Simulation summary

r2SCAN+rVV10 gives the band of the bend of OH bonded to Si (mixed with the Si-O stretch of OH bonded to Si; motion of the slab's own bonds; 2 modes per cell) at the reacting site before the step O-H* + SiMe3(OEt) → O-SiMe2(OEt)* + CH4 on α-cristobalite SiO2(101) surface with 4.9 single silanol groups per nm² (1.6 nm² cell) a share of the named motion in the band of 59 %.